DFT results

crystal	space group	functional	remark	mixing energy relative to NbSiSe and NbGeSe in the P4/nmm structure [meV atom⁻¹]
Nb₂SiGeSe₂	P4̄m2	optPBE-vdW	doubtful: the reference from which the result counts may be unsound	0.265